Computed values

1. a-InGaZnO4 (low density, 5.24 g/cc), O atom (bonded to 2 Ga and 1 Zn at 1.83 to 1.96 Å), defect-free, quenched sample 1: LAK on r2SCAN geometries (remark: such values missed their lab check; a learned potential made the glass) electric quadrupole coupling constant C_Q of the O-17 nucleus 4.69 MHz
2. amorphous In-Ga-Zn oxide (In:Ga:Zn = 4:2:3), O atom (bonded to 2 In, 1 Ga and 1 Zn; to 2 In and 1 Zn without the defect; 2.73 Å from the defect) at an O vacancy holding one H (charge +1; as H on metal; the missing O was bonded to 1 In, 1 Ga and 1 Zn; nearest metals Ga at 2.0 Å, Zn at 2.0 Å, In at 2.2 Å, In at 3.2 Å and In at 3.3 Å): LAK on r2SCAN geometries (remark: such values missed their lab check; a learned potential made the glass; includes a lasting rearrangement of the glass) electric quadrupole coupling constant C_Q of the O-17 nucleus 3.30 MHz
3. non-crystalline In–Ga–Zn oxide with [In]:[Ga]:[Zn] = 2:1:1, O atom (bonded to 2 In and 2 Zn; 2.56 Å from the defect) at interstitial H (charge -1; as H on metal; nearest metals In at 1.8 Å, Zn at 2.0 Å, In at 2.8 Å, In at 2.9 Å and Ga at 2.9 Å): r²SCAN (remark: such values missed their lab check; a learned potential made the glass; usually not the lowest form at this charge) electric quadrupole coupling constant C_Q of the O-17 nucleus 3.52 MHz, EFG tensor asymmetry 0.81
4. amorphous In-Ga oxide (In:Ga = 1:2), O atom (bonded to 3 In and 1 Ga at 1.94 to 2.36 Å), defect-free, quenched sample 1: LAK on r2SCAN geometries (remark: such values missed their lab check; a learned potential made the glass; the sign means little, as η is near 1) electric quadrupole coupling constant C_Q of the O-17 nucleus 2.71 MHz
5. non-crystalline In–Ga–Zn oxide with [In]:[Ga]:[Zn] = 3:1:2, O atom (bonded to 2 In and 2 Zn at 2.05 to 2.16 Å), defect-free, quenched sample 7: LAK on r2SCAN geometries (remark: such values missed their lab check; a learned potential made the glass) electric quadrupole coupling constant C_Q of the O-17 nucleus -2.85 MHz
6. amorphous In-Ga-Zn oxide (In:Ga:Zn = 1:3:6), O atom (bonded to 4 Zn; 2.92 Å from the defect) at interstitial H (charge -1; as H on metal; nearest metals Zn at 1.6 Å, Zn at 1.7 Å, Ga at 2.3 Å, Zn at 2.9 Å and Zn at 3.0 Å): r²SCAN (remark: such values missed their lab check; a learned potential made the glass; usually not the lowest form at this charge) electric quadrupole coupling constant C_Q of the O-17 nucleus -1.35 MHz, EFG tensor asymmetry 0.75
7. a-In-Ga-O (cation ratio In:Ga = 1:1), O atom (bonded to 1 In and 2 Ga at 1.85 to 2.09 Å) (the higher in coupling of 2 such), defect-free, quenched sample 4: r²SCAN (remark: such values missed their lab check; a learned potential made the glass) electric quadrupole coupling constant C_Q of the O-17 nucleus 5.11 MHz, EFG tensor asymmetry 0.30